crystal & space group & case & theory & RPBE energy relative to the mixture of competing phases [meV/atom] \\
\hline
CsLi2Ba2MgF9 & P6_3/mmc & compare: mixture & RPBE against the same mixture & 29 \\